formula & space group & case & theory & remark & result \\
\hline
Zr₅CuSn₃ & #193 & +1.5% uniaxial strain along [0001] & r2SCAN & - & D(E) averaged from about 0.4 eV below to about 0.4 eV above EF 0.755 states/eV per atom; energy relative to the unstrained structure 2.620 meV/atom; uniaxial stress (+ tensile, − compressive) 2.713 GPa \\
potassium-intercalated graphite (KC₈) & - & - & r2SCAN & doubtful & D(E) averaged from about 0.4 eV below to about 0.4 eV above EF 0.181 states/eV per atom \\
NbSi₃C₂Ge₂ & #156 & at 2 GPa & PBEsol & - & D(E) averaged from about 0.4 eV below to about 0.4 eV above EF 0.376 states/eV per atom \\
TiVO₄ & #14 & - & WC & - & D(E) averaged from about 0.4 eV below to about 0.4 eV above EF 0.427 states/eV per atom; spin polarization near the Fermi level 89.77 %; largest on-site spin moment 0.918 Bohr magnetons \\
Pb₃NbZr₂O₉ & #65 & at 12 GPa & r2SCAN & doubtful & D(E) averaged from about 0.4 eV below to about 0.4 eV above EF 0.246 states/eV per atom \\
indium & #221 & at 1 GPa & vdW-DF2 & - & D(E) averaged from about 0.4 eV below to about 0.4 eV above EF 0.691 states/eV per atom \\
Ti₄S₂Se₃Te₃ & #156 & - & r2SCAN+rVV10 & - & D(E) averaged from about 0.4 eV below to about 0.4 eV above EF 0.432 states/eV per atom \\
W3VS2Se6 & Pm & - & PBE & - & D(E) averaged from about 0.4 eV below to about 0.4 eV above EF 0.252 states/eV per atom \\
HfNb₃O₈ & #71 & - & PBEsol & - & D(E) averaged from about 0.4 eV below to about 0.4 eV above EF 0.533 states/eV per atom \\
Co₃NiSi₈ & #221 & - & PBE & - & D(E) averaged from about 0.4 eV below to about 0.4 eV above EF 0.283 states/eV per atom \\
Sc₃Al₂B₃N₈ & #25 & - & PBE+D3(BJ) & - & D(E) averaged from about 0.4 eV below to about 0.4 eV above EF 0.066 states/eV per atom \\
Ti₃MoSe₄Te₄ & #156 & - & rev-vdW-DF2 & - & D(E) averaged from about 0.4 eV below to about 0.4 eV above EF 0.572 states/eV per atom \\